First-principles data

Within BEEF-vdW, Fe7Ni2 (space group P-3m1) (+3.6% biaxial strain in the (0001) plane, other dimensions held) is found to have a DOS near EF (about ±0.2 eV) of 1.051 states/eV per atom, a degree of spin polarisation around EF of -71.83 % and a largest on-site spin moment of 2.728 Bohr magnetons.
IrNiCoCu (space group P3m1) was studied in r²SCAN, where its ρ_calc equals 12.74 g cm⁻³, its mean nearest-neighbour (NN) spacing equals 2.493 Å, its lattice parameter a equals 2.612 Å, its lattice parameter c equals 8.239 Å and its mean bond length between the Ni site and its 12 nearest neighbours equals 2.546 Å.
Within r²SCAN+rVV10, Ni4V2Ge5 (space group Ibam) (-1% uniaxial strain along [100]) is found to have a DOS near EF (about ±0.4 eV) of 0.638 states/eV per atom.
hexagonal PtNi7 (space group No. 187) was studied in EAM (force field), where its atomic volume equals 11 Å3/atom.